First-principles data

- hexagonal Sn3La5Br (P63/mcm, No. 193): r²SCAN interband ε_2 averaged over 800–2500 nm 20
- tetragonal Ga2Nb5As (I4/mcm, No. 140): r²SCAN ε_2 at 0.5 eV excluding the intraband (Drude) term 83, ε_2 at 0.75 eV excluding the intraband (Drude) term 53, ε_2 at 1 eV excluding the intraband (Drude) term 38, ε_2 at 1.25 eV excluding the intraband (Drude) term 32, ε_2 at 1.5 eV excluding the intraband (Drude) term 27, ε_2 at 2 eV excluding the intraband (Drude) term 21